DFT results

formula & space group & system & method & result \\
\hline
α-quartz SiO2 & P3221 & B on Si's site next to Hf on Si's site, charge 0, spin 1/2, about C1 symmetry & HSE06 & net spin on all the B atoms -0.01 electrons; net spin on all the Hf atoms 0.00 electrons; net spin on all the O atoms 1.01 electrons; net spin on all the Si atoms 0.00 electrons \\
zinc blende boron nitride & - & substitutional carbon impurity at the nitrogen site paired with a substitutional oxygen impurity at the nitrogen site (C_N–O_N), q = +1, S = 1/2, approximately C1 symmetry & r2SCAN on HSE06 geometries & net spin on all the B atoms 0.16 electrons; net spin on all the C atoms 0.30 electrons; net spin on all the N atoms 0.53 electrons; net spin on all the O atoms 0.00 electrons \\